Simulation summary

- amorphous In-Ga-Zn-O (In:Ga:Zn = 1:2:1), O atom (bonded to 1 Ga and 2 Zn; 3.50 Å from the defect) at an O vacancy holding one H (charge -1; as H on metal; the missing O was bonded to 1 In, 1 Ga and 1 Zn; nearest metals Ga at 1.8 Å, Zn at 2.1 Å, In at 2.6 Å, Zn at 3.0 Å and Ga at 3.2 Å): LAK on r²SCAN geometries (remark: such values missed their lab check; a learned potential made the glass; it may ionize in a larger cell; metals trap two of the electrons, and in HSE06 such forms are almost never as stable as charge +1) quadrupole coupling C_Q of ¹⁷O 4.70 MHz
- non-crystalline In-Zn oxide of metal composition In:Zn = 1:2, O atom (bonded to 2 In and 2 Zn; 3.74 Å from the defect) at an O vacancy holding two H (charge +2; as one H on metal and a hydroxyl; the missing O was bonded to 2 In and 1 Zn; nearest metals Zn at 1.9 Å, In at 2.0 Å, In at 2.0 Å, In at 3.2 Å and Zn at 3.9 Å): HSE06 on r²SCAN geometries (remark: such values missed their lab check; a learned potential made the glass) quadrupole coupling C_Q of ¹⁷O -2.44 MHz
- amorphous In-Ga-Zn-O (In:Ga:Zn = 3:2:1), O atom (bonded to 2 In and 1 Ga; 3.99 Å from the defect) at interstitial H (charge -1; as a hydroxyl; nearest metals Zn at 2.2 Å, Zn at 2.4 Å, Zn at 2.5 Å, In at 3.0 Å and In at 3.1 Å): LAK on r²SCAN geometries (remark: such values missed their lab check; a learned potential made the glass; the structure isn't a minimum in HSE06; it may ionize in a larger cell; metals trap two of the electrons, and in HSE06 such forms are almost never as stable as charge +1) quadrupole coupling C_Q of ¹⁷O 5.01 MHz
- amorphous In-Ga-Zn oxide (In:Ga:Zn = 5:1:6), O atom (bonded to 1 In and 3 Zn; 3.59 Å from the defect) at interstitial H (charge +1; as a hydroxyl; nearest metals In at 2.4 Å, Zn at 2.5 Å, In at 2.6 Å, In at 2.7 Å and In at 3.0 Å): LAK on r²SCAN geometries (remark: such values missed their lab check; a learned potential made the glass) quadrupole coupling C_Q of ¹⁷O -2.60 MHz
- non-crystalline In-Ga oxide of metal composition In:Ga = 1:1, O atom (bonded to 2 In and 1 Ga; 1.90 Å from the defect) at interstitial H (charge -1; as a hydroxyl; nearest metals Ga at 2.4 Å, In at 2.5 Å, In at 2.6 Å, Ga at 3.1 Å and In at 3.2 Å): LAK on r²SCAN geometries (remark: such values missed their lab check; a learned potential made the glass; metals trap two of the electrons, and in HSE06 such forms are almost never as stable as charge +1; includes a lasting rearrangement of the glass; the sign means little, as η is near 1) quadrupole coupling C_Q of ¹⁷O 3.45 MHz
- amorphous In-Ga-Zn-O (In:Ga:Zn = 1:4:1), O atom (bonded to 1 In and 2 Ga at 1.85 to 2.11 Å) (the lower in coupling of 2 such), pristine, quenched model 7: r²SCAN with semicore states (remark: such values missed their lab check; a learned potential made the glass) quadrupole coupling C_Q of ¹⁷O 5.16 MHz
- non-crystalline Ga-Zn oxide of metal composition Ga:Zn = 1:1, O atom (bonded to 1 Ga and 2 Zn; 3.66 Å from the defect) at an O vacancy (charge +2; the missing O was bonded to 2 Ga and 1 Zn; nearest metals Ga at 1.8 Å, Zn at 2.5 Å, Ga at 2.6 Å, Ga at 2.7 Å and Ga at 3.4 Å): HSE06 on r²SCAN geometries (remark: such values missed their lab check; a learned potential made the glass; includes a lasting rearrangement of the glass) quadrupole coupling C_Q of ¹⁷O 5.20 MHz
- non-crystalline Ga-Zn oxide of metal composition Ga:Zn = 5:1, O atom (bonded to 2 Ga and 1 Zn; 2.75 Å from the defect) at an O vacancy holding two H (charge 0; as two H on metals; the missing O was bonded to 3 Ga; nearest metals Ga at 1.7 Å, Ga at 1.9 Å, Ga at 2.0 Å, Ga at 3.2 Å and Zn at 3.2 Å): r²SCAN (remark: such values missed their lab check; a learned potential made the glass; includes a lasting rearrangement of the glass) quadrupole coupling C_Q of ¹⁷O -5.45 MHz, field-gradient asymmetry η 0.79
- amorphous In-Ga-Zn-O (In:Ga:Zn = 2:1:3), O atom (bonded to 2 In and 2 Zn; 4.00 Å from the defect) at an O vacancy with one H 2.6 Å away (charge -1; as H on metal; the missing O was bonded to 3 In and 1 Zn; the metals nearest to the vacant site are In at 1.8 Å, Zn at 2.3 Å, In at 2.3 Å, In at 2.6 Å and Zn at 2.8 Å): r²SCAN (remark: such values missed their lab check; a learned potential made the glass; it may ionize in a larger cell; metals trap two of the electrons, and in HSE06 such forms are almost never as stable as charge +1) quadrupole coupling C_Q of ¹⁷O 3.48 MHz, field-gradient asymmetry η 0.41
- amorphous In-Ga-Zn-O (In:Ga:Zn = 5:1:3), O atom (bonded to 2 In, 1 Ga and 1 Zn; 3.35 Å from the defect) at interstitial H (charge -1; as H on metal; nearest metals Zn at 1.7 Å, In at 1.9 Å, Zn at 2.6 Å, In at 3.2 Å and In at 3.3 Å): LAK on r²SCAN geometries (remark: such values missed their lab check; a learned potential made the glass; usually not the lowest form at this charge; includes a lasting rearrangement of the glass) quadrupole coupling C_Q of ¹⁷O 3.31 MHz
- amorphous In-Ga-Zn oxide (In:Ga:Zn = 2:3:1), O atom (bonded to 3 Ga; 3.16 Å from the defect) at an O vacancy (charge +2; the missing O was bonded to 1 In and 2 Ga; nearest metals In at 2.0 Å, Ga at 2.3 Å, Ga at 2.5 Å, Ga at 3.5 Å and Ga at 3.7 Å): HSE06 on r²SCAN geometries (remark: such values missed their lab check; a learned potential made the glass; includes a lasting rearrangement of the glass) quadrupole coupling C_Q of ¹⁷O 5.43 MHz
- amorphous In-Ga oxide (In:Ga = 1:5), O atom (bonded to 3 Ga; 3.11 Å from the defect) at interstitial H (charge -1; as a hydroxyl; nearest metals Ga at 2.4 Å, Ga at 2.6 Å, Ga at 2.7 Å, Ga at 2.7 Å and Ga at 2.8 Å): r²SCAN (remark: such values missed their lab check; a learned potential made the glass; metals trap two of the electrons, and in HSE06 such forms are almost never as stable as charge +1) quadrupole coupling C_Q of ¹⁷O 5.49 MHz, field-gradient asymmetry η 0.37
- non-crystalline In-Zn oxide of metal composition In:Zn = 2:1, O atom (bonded to 3 In at 2.07 to 2.11 Å), pristine, quenched model 4: LAK on r²SCAN geometries (remark: such values missed their lab check; a learned potential made the glass) quadrupole coupling C_Q of ¹⁷O 4.75 MHz
- non-crystalline In-Ga oxide of metal composition In:Ga = 2:1, O atom (bonded to 2 In and 1 Ga at 1.81 to 2.12 Å), pristine, quenched model 7: r²SCAN with semicore states (remark: such values missed their lab check; a learned potential made the glass) quadrupole coupling C_Q of ¹⁷O 5.38 MHz
- amorphous In-Ga-Zn oxide (In:Ga:Zn = 1:3:6), O atom (bonded to 1 Ga and 2 Zn; 4.00 Å from the defect) at interstitial H (charge +1; as a hydroxyl; nearest metals Zn at 2.4 Å, Zn at 2.4 Å, Zn at 2.5 Å, Ga at 2.6 Å and Zn at 2.6 Å): LAK on r²SCAN geometries (remark: such values missed their lab check; a learned potential made the glass) quadrupole coupling C_Q of ¹⁷O 3.00 MHz
- non-crystalline In-Ga oxide of metal composition In:Ga = 1:2, O atom (bonded to 1 In and 2 Ga; 2.59 Å from the defect) at interstitial H (charge -1; as H on metal; nearest metals Ga at 1.7 Å, Ga at 1.9 Å, In at 3.3 Å, Ga at 3.4 Å and Ga at 3.4 Å): r²SCAN (remark: such values missed their lab check; a learned potential made the glass; usually not the lowest form at this charge) quadrupole coupling C_Q of ¹⁷O 5.15 MHz, field-gradient asymmetry η 0.45